DFT results

WSnNb6S16 in Pm; PET-OMAD-S (machine-learned potential) (remark: doubtful: it includes the strain energy of another functional's geometry); energy of mixing from Nb3WS8 and Nb3SnS8 in the R3m structure 42.23 meV/atom